Calculated properties

MgPbSe2 in R3m by HSE06@PBE -> calculated smallest valence-to-conduction band gap at the same k-point 2.213 eV
PdNiGe in P4/nmm, (001) plane strained biaxially by +1.5% by DFT-PBE -> volume 14.2 Å³/atom
B11 TiCu, +1% biaxial (100) strain at constant perpendicular cell length by DFT-PBE -> Fermi-level density of states 0.635 states/eV per atom, mean Fermi velocity ⟨vF⟩ 3.839 10⁵ m/s
ScGa3O6 in Cm by GFN1-xTB (tight binding) -> volume 10.3 Å³/atom